Sr3Ag9In2 in C2/m, Al substituting for In, 1 in 4 by LDA (remark: doubtful: it includes the strain energy of another functional's geometry) → substitution energy 0.18 eV
GaAl3B2As6 in P3m1, Sn_{As} (site 6 of 6), 1 of 18 replaced by r2SCAN → substitution energy 2.16 eV
Ca2Co3O8 (calcium cobalt oxide) in C2/m, F_{O} (site 1 of 3), 1 of 16 replaced by BEEF-vdW (remark: doubtful: it includes the strain energy of another functional's geometry) → substitution energy -1.30 eV
intermetallic ScCu4Al in F-43m, Zn_{Al}, 1 of 4 replaced by PBEsol → substitution energy 0.45 eV
Ga2B3P5 in Imm2, Sn_{P} (next to 1 B), 1 of 15 replaced by r²SCAN-L (remark: doubtful: it includes the strain energy of another functional's geometry) → substitution energy 2.73 eV
A15 Cr3Ge, Pb_{Ge}, 1 of 8 replaced by PBEsol → substitution energy 3.46 eV
Zr3Pt4Si4 (zirconium platinum silicide) in C2/m, Ga_{Si} (next to 6 Pt and 3 Zr), 1 of 12 replaced by r2SCAN → substitution energy 0.29 eV
MnGa2O4 in I-4, Sn substituting for Ga (site 2 of 2), 1 in 10 by PBEsol → substitution energy 2.16 eV
intermetallic FeNiGa2 in P4/mmm, Si_{Ga}, 1 of 16 replaced by r2SCAN → substitution energy -0.26 eV
Ta3Mo5C4N4 in Cm, P_{C} (site 3 of 3), 1 of 8 replaced by PET-OMAD-S (machine-learned potential) → substitution energy 1.02 eV
fluorite-type AuAl2, Pb_{Al}, 1 of 16 replaced by rSCAN (remark: doubtful: it includes the strain energy of another functional's geometry) → substitution energy 1.65 eV
intermetallic PdNiAu2Sn4 in P2/m, Ge_{Sn} (6-fold site), 1 of 16 replaced by AM05 (remark: doubtful: it includes the strain energy of another functional's geometry) → substitution energy 0.33 eV